4H-SiC (P63mc) with N on 0.781% of the C sites (3.8×10²⁰ cm⁻³), periodic array of neutral dopants, site beside 4 Si (hexagonal), at the undoped r2SCAN lattice, site symmetry 3m, no spin-orbit coupling; TASK on r²SCAN geometries (remark: the same calculation in HSE06 missed its lab check; another form is close in energy, and other methods may prefer it); Fermi level with the valence band maximum set to zero: 3.172 eV; optical effective mass of the conduction electrons: 0.406 m_0; Drude plasma frequency: 1.13 eV
Te-doped InP (F-43m, 6.25% of P sites substituted, 1.2×10²¹ cm⁻³), periodic dopant array, charge state q = 0, cell fixed to the undoped r2SCAN+rVV10 lattice, no SOC; HSE06 on r²SCAN geometries (remark: this method missed its lab check; the sampled k-points may miss some valleys); Fermi level with the valence band maximum set to zero: 2.461 eV; absorption-edge blueshift: 1.204 eV; optical effective mass of the conduction electrons: 0.289 m_0; Drude plasma frequency: 2.42 eV
3C-SiC (F-43m) with P on 6.25% of the Si sites (3.0×10²¹ cm⁻³), periodic array of neutral dopants, at the undoped r2SCAN lattice, no spin-orbit coupling; TASK on r²SCAN geometries (remark: the same calculation in HSE06 missed its lab check); Fermi level with the valence band maximum set to zero: 2.932 eV; optical effective mass of the conduction electrons: 0.395 m_0; Drude plasma frequency: 3.25 eV
ZnO:Ga (P6_3mc, N_Ga = 8.8×10²⁰ cm⁻³, substitutional on 2.08% of the Zn sublattice), periodically repeated neutral dopants, lattice constants fixed at the undoped r2SCAN values, no SOC; LAK on r²SCAN geometries (remark: the same calculation in HSE06 missed its lab check); Fermi level with the valence band maximum set to zero: 2.449 eV; absorption-edge blueshift: 1.103 eV; optical effective mass of the conduction electrons: 0.438 m_0; Drude plasma frequency: 1.67 eV
Si3Ge (P-4m2) with Bi on 6.25% of the Ge sites (7.5×10²⁰ cm⁻³), ordered alloy, periodic array of neutral dopants, at the undoped r2SCAN lattice, no spin-orbit coupling; r²SCAN (remark: the same calculation in HSE06 missed its lab check; the sampled k-points may miss some valleys); Fermi level with the valence band maximum set to zero: 0.899 eV; optical effective mass of the conduction electrons: 0.440 m_0; Drude plasma frequency: 1.54 eV
S-doped InP (F-43m, 6.25% of P sites substituted, 1.2×10²¹ cm⁻³), periodic dopant array, charge state q = 0, cell fixed to the undoped r2SCAN+rVV10 lattice, no SOC; r²SCAN (remark: the same calculation in HSE06 missed its lab check; the sampled k-points may miss some valleys); Fermi level with the valence band maximum set to zero: 2.037 eV; absorption-edge blueshift: 1.055 eV; optical effective mass of the conduction electrons: 0.300 m_0; Drude plasma frequency: 2.37 eV
Ia-3 In₂O₃ containing 1.9×10²¹ Ti atoms/cm³ in place of 6.25% of the In atoms, charge-neutral periodic doping, site bonded to 6 oxygen atoms, cell fixed to the undoped r2SCAN lattice, dopant site symmetry 2, no spin-orbit interaction; TASK on r²SCAN geometries (remark: the same calculation in HSE06 missed its lab check; another form is close in energy, and other methods may prefer it; the band is ill-defined, so it's taken as rigid; dopant states pin the Fermi level, so the carrier count is an estimate); Fermi level with the valence band maximum set to zero: 4.181 eV; absorption-edge blueshift: 1.542 eV
F-43m 3C-SiC with 0.926% P occupancy of the Si site (4.5×10²⁰ cm⁻³), periodically repeated neutral dopants, lattice constants fixed at the undoped r2SCAN values, no SOC; r²SCAN (remark: the same calculation in HSE06 missed its lab check); Fermi level with the valence band maximum set to zero: 2.009 eV; optical effective mass of the conduction electrons: 0.328 m_0; Drude plasma frequency: 1.37 eV
3C-SiC (F-43m) with P on 1.56% of the Si sites (7.6×10²⁰ cm⁻³), periodic array of neutral dopants, at the undoped r2SCAN lattice, no spin-orbit coupling; LAK on r²SCAN geometries (remark: the same calculation in HSE06 missed its lab check); Fermi level with the valence band maximum set to zero: 2.504 eV; optical effective mass of the conduction electrons: 0.354 m_0; Drude plasma frequency: 1.72 eV
InGaZnO₄ in the R3m structure with 11.1% Sb occupancy of the Zn positions (dopant density 1.4×10²¹ cm⁻³), periodically doped crystal, Ga and Zn segregated by layer, neutral dopants, cell held at the pristine r2SCAN size and shape, no spin-orbit interaction; r²SCAN (remark: the same calculation in HSE06 missed its lab check); Fermi level with the valence band maximum set to zero: 3.320 eV; absorption-edge blueshift: 1.584 eV; optical effective mass of the conduction electrons: 0.517 m_0; Drude plasma frequency: 1.91 eV
InGaZnO₄ in the R3m structure with 11.1% Ge occupancy of the Ga positions (dopant density 1.4×10²¹ cm⁻³), periodically doped crystal, Ga and Zn segregated by layer, neutral dopants, cell held at the pristine r2SCAN size and shape, no spin-orbit interaction; LAK on r²SCAN geometries (remark: the same calculation in HSE06 missed its lab check); Fermi level with the valence band maximum set to zero: 3.226 eV; absorption-edge blueshift: 1.258 eV; optical effective mass of the conduction electrons: 0.463 m_0; Drude plasma frequency: 2.01 eV
3C-SiC (F-43m) with Bi on 3.12% of the Si sites (1.5×10²¹ cm⁻³), periodic array of neutral dopants, at the undoped r2SCAN lattice, no spin-orbit coupling; HSE06 on r²SCAN geometries (remark: this method missed its lab check); Fermi level with the valence band maximum set to zero: 2.844 eV; optical effective mass of the conduction electrons: 0.365 m_0; Drude plasma frequency: 2.39 eV
InAs (space group F-43m) doped with 5.6×10²⁰ cm⁻³ S occupying 3.12% of the As sublattice, periodic dopant array, charge state q = 0, cell fixed to the undoped r2SCAN+rVV10 lattice, no SOC; TASK on r²SCAN geometries (remark: the same calculation in HSE06 missed its lab check; the sampled k-points may miss some valleys); Fermi level with the valence band maximum set to zero: 1.895 eV; absorption-edge blueshift: 1.366 eV; optical effective mass of the conduction electrons: 0.269 m_0; Drude plasma frequency: 1.69 eV
P42/mnm phase of SnO₂ containing 1.1×10²¹ phosphorus atoms per cm³ in place of 4.17% of its tin atoms, periodically repeated neutral dopants, lattice constants fixed at the undoped r2SCAN values, no SOC; TASK on r²SCAN geometries (remark: the same calculation in HSE06 missed its lab check); Fermi level with the valence band maximum set to zero: 3.520 eV; absorption-edge blueshift: 1.062 eV; optical effective mass of the conduction electrons: 0.410 m_0; Drude plasma frequency: 1.97 eV